ωB97M-V//ωB97X-D3(BJ) predicts that the gas-phase dissociation Cu(C2H4)⁻ (in loosely held pieces) → Cu⁻ + C2H4 (remark: not checked against measurements) has a dissociation energy at 0 K of 0.11 eV.
ωB97M-V//ωB97X-D3(BJ) predicts that the reaction HfI4⁺(g) → HfI3(g) + I⁺(g) (remark: not checked against measurements; includes a large, rough spin-orbit shift) has a dissociation energy at 0 K of 4.55 eV.
ωB97M-V//ωB97X-D3(BJ) predicts that the gas-phase dissociation BF3(SMe2)⁺ (in loosely held pieces) → BF2(SMe2)⁺ + F (remark: not checked against measurements) has a dissociation energy at 0 K of 3.56 eV.
ωB97M-V//ωB97X-D3(BJ) predicts that the gas-phase dissociation Cu(NH2)(acac)⁺ → Cu(acac) + NH2⁺ (acac: acetylacetonato) (remark: not checked against measurements; the double hybrid and the other functionals disagree; a ground state's spin is unsure; spin-contaminated) has a dissociation energy at 0 K of 5.48 eV.
ωB97M-V//ωB97X-D3(BJ) gives the gas-phase dissociation PdF4⁺ (in loosely held pieces) → PdF3⁺ + F (remark: not checked against measurements; a ground state's spin is unsure) a dissociation energy at 0 K of 0.90 eV.
ωB97M-V//ωB97X-D3(BJ) gives the gas-phase dissociation c-C4H2F6⁺ (rearranged) → C4H2F5 (SMILES F[C]1CC(F)(F)C1(F)F) + F⁺ (parent molecule: 1,1,2,2,3,3-hexafluorocyclobutane) (remark: not checked against measurements) a dissociation energy at 0 K of 11.79 eV.
ωB97M-V//ωB97X-D3(BJ) predicts that the gas-phase dissociation WCl5(NCO)⁺ → WCl5⁺ + NCO (remark: not checked against measurements) has a dissociation energy at 0 K of 1.16 eV.
ωB97M-V//ωB97X-D3(BJ) predicts that OH⁺ formation by elimination of neutral RhCl2 from gas-phase RhCl2(OH)⁺ (remark: not checked against measurements) has a dissociation energy at 0 K of 5.12 eV.